DFT results

* Fe5Ni6Ge (Immm): r2SCAN cell parameter a 3.583 angstrom, lattice constant b 7.033 angstrom, c-axis lattice parameter 10.78 angstrom, ρ_calc 8.608 g/cm3, mean NN distance 2.468 angstrom
* bcc Pd: MEAM (force field) ΔE relative to P63/mmc 159.3 meV per atom
* Sr2SnO4 (P42/ncm), (001) biaxial strain, ε = +1.2%: r2SCAN electron effective mass 0.40 m₀
* V3PtB4 (Pmmm): r2SCAN cell volume per atom 9.4 Å^3/atom
* C4H6 (C2/m): HSE06+BSE Eb^exc of the direct-exciton ground state 2.259 eV, photon energy of the first optically allowed exciton resonance 4.239 eV, BSE refractive index at 589 nm 1.777
* AuAs3O6 (P2/m): TM cell volume per atom 13.1 Å^3/atom
* Lu2Te3 (R-3m): r²SCAN+D3(BJ) electron effective mass 0.37 m₀
* FePt3 (I4/mmm), -0.75% biaxial strain in the (001) plane: PBEsol mean in-plane stress (negative in compression) -2.341 GPa